{"formula": "PbZrO3", "sg": "Imma", "xc": "DFT-r2SCAN", "magnetic moment [μB/atom]": 0.00}